First-principles data

Task: estimate the r2SCAN+SOC result for the hafnium titanium niobium germanide HfTiNbGe (P4mm).
Answer: volume per atom 17.7 Å³/atom